Computed values

Compound	Case	Theory	Remark	Result
(0001) face of hexagonal-phase La$_2$O$_3$ after hydroxylation, with OH at an areal density of 10.0 nm⁻²	N atom (in C9H24HfN3; bonded to 2 C and Hf; accepting an H bond from O; one of 3 alike) of the adsorbed product of the step O-H* + Hf(NEtMe)4 → O-Hf(NEtMe)3* + HNEtMe, adsorbate coverage of 0.83 per nm²	r²SCAN ΔSCF on r²SCAN+rVV10 geometries	not checked against measurements; one of several forms of this termination; the surface is metastable, as it has a lower form; the product may have lower forms	N 1s initial-state shift vs. N bonded to 2 C and Hf in TEMAHf vapor -0.76 eV
Si$_3$N$_4$/Al$_{0.25}$Ga$_{0.75}$N (polar faces)	N atom (bonded to 2 Al at 1.84 to 1.96 Å and 2 Ga at 1.90 to 1.91 Å; 4.6 Å from the defect's centre; 1.3 Å into the Al0.25Ga0.75N from the interface at the N face (000-1) of Al0.25Ga0.75N) at an N vacancy (charge +2; spin moment 1 μB; 5.8 Å into the Al0.25Ga0.75N from the interface at the N face (000-1) of Al0.25Ga0.75N) in a stack	PBEsol ΔSCF on HSE06 geometries	atoms' shifts narrowly missed their lab check; one small model of the interface	initial-state component of the N 1s binding-energy shift, referenced to the average peak position inside the pristine Al$_{0.25}$Ga$_{0.75}$N 0.11 eV; N 1s core-level shift due to final-state screening, measured from the interior average of the Al$_{0.25}$Ga$_{0.75}$N with the defect absent 0.22 eV